Calculated properties

formula & case & theory & remark & result \\
\hline
MoSi2 growth on Si-terminated h-MoSi2(10-11) by thermal ALD with sequential MoI4 and SiH3N(CH3)2 pulses & doses: 10 Pa for 2 s then 100 Pa for 10 s, with 5 s purges & a mean-field microkinetic model on optB88-vdW//rev-vdW-DF2 (worse than guessing on published processes) & this model missed its lab check; growth from the precursor alone may be false; saturation is unsure, as dense layers rebuild the surface; unlimited, CVD-like growth from an endless supply of gas, off the film's composition, with solid C favoured; the amount may depend on the film's assumed reach; not yet steady & net Mo atom uptake per ALD cycle at 200 °C 9.6 atoms/nm²; net Si atom uptake per ALD cycle at 200 °C 5.0 atoms/nm² \\
thermal atomic layer deposition of Mo5Si3 on the Si-terminated Mo5Si3(110) surface from MoH2Cp2 followed by SiH3CH3 & doses: 10 Pa for 2 s then 100 Pa for 10 s, with 5 s purges & a mean-field microkinetic model on rev-vdW-DF2 (worse than guessing on published processes) & this model missed its lab check; the model has no sink for the precursor's carbon, so any that stays limits growth; no growth of Mo5Si3, with solid SiC favoured; that may be false, as this functional puts deposition too far uphill & net Mo atom uptake per ALD cycle at 400 °C 0.00 atoms/nm²; net Si atom uptake per ALD cycle at 400 °C 0.00 atoms/nm² \\